Calculated properties

bixbyite Y₂O₃, defect pair of N incorporated on the O sublattice and Si incorporated on the Y sublattice, charge +3, spin 1/2, on the Y site with 6 O at a mean 2.28 Å, about C1 symmetry, nucleus: Y with 6 O at 2.17 to 2.66 Å, 3.48 Å from the atom with the most spin by HSE06 (remark: the isotropic part lacks core polarization) => principal ⁸⁹Y hyperfine value (smallest in size) -3.39 MHz, principal ⁸⁹Y hyperfine value (middle in size) -3.40 MHz, principal ⁸⁹Y hyperfine value (largest in size) -5.82 MHz